compound  symmetry  theory  mean Bader atomic volume of tantalum [Å^3]  mean Bader atomic volume of iron [Å^3]  mean Bader atomic volume of arsenic [Å^3]
TaFeAs  F-43m  r2SCAN  14.3  12.5  18.5